## KFeZrSe3 (No. 11)
r2SCAN+rVV10 results
zz component of the K electric-field-gradient tensor in its principal axis system: -1.01 ×10²¹ V/m²
η of the EFG at K: 0.22
K NQCC (absolute value): 1.47 MHz
highest K NQR frequency: 0.741 MHz
zz component of the Fe electric-field-gradient tensor in its principal axis system: -8.31 ×10²¹ V/m²
η of the EFG at Fe: 0.29

## CoSb2O6 (No. 136)
r2SCAN+U results
Sb NQCC (absolute value): 52.9 MHz
highest Sb NQR frequency: 15.3 MHz